We ran DD-PBE0 on HSE06 geometries on Pt substituting for Mg in cubic magnesium monoxide [Fm-3m, No. 225] (charge +1, spin 1/2, about D4h symmetry) and found that its spin population summed over all Mg atoms is 0.01 electrons, its spin population summed over all O atoms is 0.36 electrons and its spin population summed over all Pt atoms is 0.63 electrons.